DFT results

| compound | case | functional | remark | result |
|---|---|---|---|---|
| a Si dangling bond (backed by three Si) near the interface of Si2N2O on Si(001) | 1.0 Å into the Si from interface 2, total charge 0, reaction: Si-H + H′2 → Si-H′ + HH′ | RPBE | one path at one site in one model; the same calculation in HSE06 missed its lab check | energy of the initial state with respect to a lone neutral passivated site and a free H<sub>2</sub> molecule 1.09 eV; TS energy vs. isolated neutral passivated site + H<sub>2</sub>(g) 2.80 eV; product-state energy referenced to the isolated neutral passivated defect and gaseous H<sub>2</sub> 1.09 eV |
| near-interface Si dangling bond (back bonds: 2 N, 1 O) in Si<sub>4</sub>O<sub>5</sub>N<sub>2</sub> on Si(001) | 4.1 Å into the amorphous Si4O5N2 from interface 1, total charge 0, reaction: Si-H + H′2 → Si-H′ + HH′ | hybrid DFT (HSE06) | one path at one site in one model; not checked against measurements | energy of the initial state with respect to a lone neutral passivated site and a free H<sub>2</sub> molecule 0.13 eV; TS energy vs. isolated neutral passivated site + H<sub>2</sub>(g) 2.04 eV; product-state energy referenced to the isolated neutral passivated defect and gaseous H<sub>2</sub> -0.97 eV |
| an N dangling bond (backed by two Ga and one Al) near the interface of Si3N4 on the polar faces of Al0.25Ga0.75N | 1.0 Å into the Al0.25Ga0.75N from interface 2, the N face, (000-1), of Al0.25Ga0.75N against Si3N4, total charge 0, reaction: N-H + H′2 → N-H′ + HH′ | DFT (r2SCAN) | one path at one site in one model; an end point may not be fully relaxed; not checked against measurements | energy of the initial state with respect to a lone neutral passivated site and a free H<sub>2</sub> molecule 0.83 eV |
| a Ge dangling bond (backed by three O) near the interface of GeO2 on Ge(001) | 3.7 Å into the amorphous GeO2 from interface 2, total charge 0, reaction: Ge-H + H′2 → Ge-H′ + HH′ | r²SCAN+rVV10 | one path at one site in one model; not checked against measurements | energy of the initial state with respect to a lone neutral passivated site and a free H<sub>2</sub> molecule -0.14 eV; TS energy vs. isolated neutral passivated site + H<sub>2</sub>(g) 2.99 eV |
| Ga dangling bond with two As and one O back-bond near the Al<sub>2</sub>O<sub>3</sub>/Ga-terminated GaAs(001) interface | 0.8 Å into the GaAs from interface 1, the upper cation-terminated (001) face of GaAs against Al2O3, total charge 0, reaction: Ga-H + H′2 → Ga-H′ + HH′ | hybrid DFT (HSE06) | one path at one site in one model; the start was held apart, and is no minimum; not checked against measurements | energy of the initial state with respect to a lone neutral passivated site and a free H<sub>2</sub> molecule 1.66 eV |
| an N dangling bond (backed by two Si and one Ga) near the interface of Si3N4 on the polar faces of GaN | 1.3 Å into the amorphous Si3N4 from interface 1, the Ga face, (0001), of GaN against Si3N4, total charge 0, reaction: N-H + H′2 → N-H′ + HH′ | HISS | one path at one site in one model; an end point may not be fully relaxed; not checked against measurements | energy of the initial state with respect to a lone neutral passivated site and a free H<sub>2</sub> molecule 1.27 eV |
| near-interface N dangling bond with three Ga back bonds for SiO<sub>2</sub> on polar-oriented GaN | 1.0 Å into the GaN from interface 2, the N face, (000-1), of GaN against SiO2, total charge 0, reaction: among the atoms of N-H + H′2, a step that breaks H-H and forms N-H and Si-H | DFT (r2SCAN) | one path at one site in one model; not checked against measurements | energy of the initial state with respect to a lone neutral passivated site and a free H<sub>2</sub> molecule 1.37 eV; product-state energy referenced to the isolated neutral passivated defect and gaseous H<sub>2</sub> 1.52 eV |
| Si dangling-bond defect of the Si_2O≡Si type near the interface of SiO<sub>2</sub> on Si(001) | 1.2 Å into the Si from interface 1, total charge 0, reaction: Si-H + H′2 → Si-H′ + HH′ | DFT (r2SCAN) | one path at one site in one model; the same calculation in HSE06 missed its lab check | energy of the initial state with respect to a lone neutral passivated site and a free H<sub>2</sub> molecule -0.03 eV; TS energy vs. isolated neutral passivated site + H<sub>2</sub>(g) 2.04 eV; product-state energy referenced to the isolated neutral passivated defect and gaseous H<sub>2</sub> 0.59 eV |
| Si dangling-bond defect of the Si_2O≡Si type near the interface of Al<sub>2</sub>O<sub>3</sub> on Si(001) | 0.6 Å into the Si from interface 1, the upper (001) face of Si against Al2O3, total charge 0, reaction: Si-H + H′2 → Si-H′ + HH′ | hybrid DFT (HSE06) | one path at one site in one model; this method missed its lab check | energy of the initial state with respect to a lone neutral passivated site and a free H<sub>2</sub> molecule 0.21 eV; TS energy vs. isolated neutral passivated site + H<sub>2</sub>(g) 2.31 eV; product-state energy referenced to the isolated neutral passivated defect and gaseous H<sub>2</sub> 0.21 eV |
| gallium dangling bond back-bonded to three nitrogen atoms near the interface of Al<sub>2</sub>O<sub>3</sub> with the (0001) surface of Al<sub>0.25</sub>Ga<sub>0.75</sub>N | 0.9 Å into the Al0.25Ga0.75N from interface 1, the Ga face, (0001), of Al0.25Ga0.75N against Al2O3, total charge 0, reaction: Ga-H + H′2 → Ga-H′ + HH′ | r²SCAN+rVV10 | one path at one site in one model; not checked against measurements | energy of the initial state with respect to a lone neutral passivated site and a free H<sub>2</sub> molecule 0.77 eV; TS energy vs. isolated neutral passivated site + H<sub>2</sub>(g) 1.87 eV; product-state energy referenced to the isolated neutral passivated defect and gaseous H<sub>2</sub> 0.40 eV |
| SiO<sub>2</sub> on fully strained Si<sub>0.75</sub>Ge<sub>0.25</sub>(001) (a<sub>∥</sub> = a_Si) | Si dangling bond (backed by two Si and one Ge, a centre of the Pb family) near the interface, 0.9 Å into the Si0.75Ge0.25 from interface 1, total charge 0, reaction: Si-H + H′2 → Si-H′ + HH′ | r²SCAN+rVV10 | one path at one site in one model; the same calculation in HSE06 missed its lab check | energy of the initial state with respect to a lone neutral passivated site and a free H<sub>2</sub> molecule -0.02 eV; TS energy vs. isolated neutral passivated site + H<sub>2</sub>(g) 2.47 eV; product-state energy referenced to the isolated neutral passivated defect and gaseous H<sub>2</sub> 0.07 eV |
| C dangling bond with three Si back bonds near the interface of SiO<sub>2</sub> on 4H-SiC{0001} polar faces | 0.8 Å into the 4H-SiC from interface 2, the C face, (000-1), of 4H-SiC against SiO2, total charge 0, reaction: C-H + H′2 → C-H′ + HH′ | RPBE | one path at one site in one model; the same calculation in HSE06 missed its lab check | energy of the initial state with respect to a lone neutral passivated site and a free H<sub>2</sub> molecule 0.35 eV; TS energy vs. isolated neutral passivated site + H<sub>2</sub>(g) 3.87 eV; product-state energy referenced to the isolated neutral passivated defect and gaseous H<sub>2</sub> 0.35 eV |
| a Si dangling bond (backed by two Si and one O) near the interface of HfO2/SiO2 on Si(001) | 0.5 Å into the Si from interface 4, the lower (001) face of Si against SiO2, total charge 0, reaction: Si-H + H′2 → Si-H′ + HH′ | r²SCAN+rVV10 | one path at one site in one model; the reactants have a lower arrangement; the same calculation in HSE06 missed its lab check | energy of the initial state with respect to a lone neutral passivated site and a free H<sub>2</sub> molecule 0.42 eV |
| an N dangling bond (backed by two Si) near the interface of Si3N4 on Si(001) | 3.3 Å into the amorphous Si3N4 from interface 1, total charge 0, reaction: N-H + H′2 → N-H′ + HH′ | RPBE | one path at one site in one model; not checked against measurements | energy of the initial state with respect to a lone neutral passivated site and a free H<sub>2</sub> molecule 0.83 eV; TS energy vs. isolated neutral passivated site + H<sub>2</sub>(g) 3.64 eV; product-state energy referenced to the isolated neutral passivated defect and gaseous H<sub>2</sub> 0.55 eV |
| an O dangling bond (backed by one Hf) near the interface of amorphous HfO2 on monolayer WS2 | 1.4 Å into the amorphous HfO2 from interface 1, total charge 0, reaction: O-H + H′2 → O-H′ + HH′ | RPBE | one path at one site in one model; not checked against measurements | energy of the initial state with respect to a lone neutral passivated site and a free H<sub>2</sub> molecule 0.43 eV; product-state energy referenced to the isolated neutral passivated defect and gaseous H<sub>2</sub> 0.51 eV |
| three-coordinated Si bonded to one Ge, one O and one Si near the interface of HfO<sub>2</sub>/SiO<sub>2</sub> on Si<sub>0.75</sub>Ge<sub>0.25</sub>(001) biaxially strained to Si | 0.6 Å into the Si0.75Ge0.25 from interface 1, the upper (001) face of Si0.75Ge0.25 against SiO2, total charge 0, reaction: Si-H + H′2 → Si-H′ + HH′ | RPBE | one path at one site in one model; the same calculation in HSE06 missed its lab check | energy of the initial state with respect to a lone neutral passivated site and a free H<sub>2</sub> molecule 0.85 eV; product-state energy referenced to the isolated neutral passivated defect and gaseous H<sub>2</sub> 0.56 eV |